Simulation summary

[PBEsol on HSE06 geometries] SiO₂ on the polar planes of Al₀.₂₅Ga₀.₇₅N, Ga dangling bond (backed by three N) (charge -1; 0.2 Å into the Al0.25Ga0.75N from the interface at the metal face (0001) of Al0.25Ga0.75N; nearest its centre are Ga at 0.0 Å, N at 2.2 Å and N at 2.2 Å) in a stack (remark: atoms' shifts narrowly missed their lab check; one small model of the interface): initial-state Ga 2p binding-energy shift caused by the defect (one atom 0.0 Å from the defect's centre) = -1.04 eV, initial-state N 1s binding-energy shift caused by the defect (one atom 2.2 Å from the defect's centre, the lower in value of 2 sorts there) = -1.00 eV, initial-state N 1s binding-energy shift caused by the defect (one atom 2.2 Å from the defect's centre, the higher in value of 2 sorts there) = -0.91 eV, initial-state N 1s binding-energy shift caused by the defect (one atom 2.3 Å from the defect's centre) = -0.82 eV, initial-state O 1s binding-energy shift caused by the defect (one atom 3.1 Å from the defect's centre) = -0.40 eV, initial-state Al 2p binding-energy shift caused by the defect (one atom 3.1 Å from the defect's centre) = -0.59 eV